DFT results

With r2SCAN on r2SCAN+rVV10 geometries, we obtain for a surface Co atom (bonded to 9 Co, and to In of the adsorbate; level with the adsorbate-free surface's top heavy atom; one of 3 alike) beside reacted InMe3 (split into CH3In (on Co) and 2 × CH3 (on Co)) on adsorbate-free Co(0001) (coverage 1.19 per nm²) (remark: other products may be lower) a Bader charge of Co (ground state) of -0.08 e, a Bader charge of Co (with the core hole, counting its charge) of -0.17 e, a local spin moment of Co (ground state) of 1.81 μB and a local spin moment of Co (with the core hole) of 0.47 μB.